{"formula": "IrMo2O6", "sg": "#164", "case": "at 10 GPa", "xc": "CHGNet 0.3.0 (machine-learned potential)", "remark": "not the ground state", "atomic volume [Å³/atom]": 10}